Simulation summary

Within DFT (PBEsol), In3Ga3As2Sb4 (C222) (1/1 superlattice) is found to have an electronic density of states near the Fermi level (within about 0.4 eV) of 0.404 states/eV per atom. BaMgBiH (P4/nmm) was studied in DFT (PBEsol), where its atomic volume equals 25 Å³/atom. Within hybrid DFT (HSE06), intermetallic La2NiPtCu4 (Pm) (1/1 superlattice) (remark: doubtful: it includes the strain energy of another functional's geometry) is found to have an E_f of -0.4 eV/atom. A two-dimensional structure of InSb2Se was studied in HSE03 (remark: doubtful), where its work function Φ equals 5.5 eV. LuLa3O (Pm-3m) was studied in SevenNet-l3i5 (machine-learned potential), where its E_f equals -1.1 eV/atom. Within DFT (PBEsol), Hf2Ga (I4/mcm) is found to have an electronic density of states near the Fermi level (within about 0.4 eV) of 1.023 states/eV per atom. CsAlBiH (cesium aluminum bismuth hydride) (P3m1) was studied in PET-MAD-S 1.6 (machine-learned potential), where its atomic volume equals 30 Å³/atom. intermetallic Ti2MgZnGa2 (P-3m1) (2/2 superlattice) was studied in DFT (PBEsol), where its E_f equals -0.3 eV/atom. Ba2SrMgSe2S2 (Pm) (1/1 superlattice) was studied in hybrid DFT (HSE06), where its mean interatomic distance between sulfur and its 6 nearest neighbouring atoms equals 3.043 Å and its mean interatomic distance between selenium and its 6 nearest neighbouring atoms equals 3.121 Å. intermetallic Cu2PdAuSn2 (I4mm) (1/1 superlattice) was studied in r2SCAN+SOC, where its electronic density of states near the Fermi level (within about 0.4 eV) equals 0.309 states/eV per atom. Co4LiGaGe2 (cobalt lithium gallium germanide) (P4/mmm) (1/1 superlattice) was studied in WC, where its theoretical E_gap equals 0.0 eV. Within DFT (r2SCAN), MgSiAsP (I2_12_12_1) (1/1 superlattice) is found to have a reciprocal of the direction-averaged inverse hole effective mass of 0.318 m₀. Within DFT (r2SCAN), intermetallic Zr3Cd (Pm-3n) is found to have an atomic volume of 22 Å³/atom. InSH (Pm) was studied in MS0, where its m_e* equals 0.34 m₀. Within revTPSS, Zn2Cd2S2SeTe (P-4) (2/2 superlattice) is found to have a reciprocal of the direction-averaged inverse hole effective mass of 0.298 m₀. LiIn2AsS2 (I-4m2) was studied in hybrid DFT (HSE06), where its energy at which optical absorption first reaches 10 per micrometre equals 2.817 eV, its reflectance at 589 nm equals 22.69 %, its 589 nm refractive index equals 2.802, its extinction coefficient at 589 nm equals 0.202, its 193 nm refractive index equals 2.285 and its extinction coefficient at 193 nm equals 2.146. intermetallic TiPdNiAl (F-43m) was studied in RPA@r2SCAN, where its E_f equals -0.6 eV/atom. intermetallic Ir3Sn (Pm-3m) was studied in PET-OMAD-S (machine-learned potential), where its atomic volume equals 15 Å³/atom. Within DFT (PBEsol), Zn2C3 (zinc carbide) (C2/m) is found to have an E_f of 0.7 eV/atom. Ca2HfTiSb4 (P21/m) (2 + 2 superlattice) was studied in hybrid DFT (HSE06), where its theoretical E_gap equals 0.0 eV. TaNbS4 (tantalum niobium sulfide) (P-3m1) (2/2 superlattice) was studied in r2SCAN+D3(BJ), where its atomic volume equals 19 Å³/atom. NiPtGe4 (P21212) (2 + 2 superlattice) was studied in DFT (PBEsol), where its E_f equals -0.3 eV/atom. intermetallic VFeNi2 (P4/mmm) was studied in DFT (PBEsol) (remark: doubtful), where its atomic volume equals 11 Å³/atom. Within DFT (r2SCAN), intermetallic Nb2Pd (I4/mcm) is found to have an electronic density of states near the Fermi level (within about 0.4 eV) of 0.967 states/eV per atom.